Simulation summary

Compound  Case  Method  Remark  Mean reaction energy between zero coverage and this coverage [eV]
O adsorbed on clean Nb(110), coverage 13.0 nm⁻²  reaction H2O(g) → O(surface) + H2(g), periodic surface cell, 0.92 nm² in area  r²SCAN+rVV10  this method missed its lab check  -2.34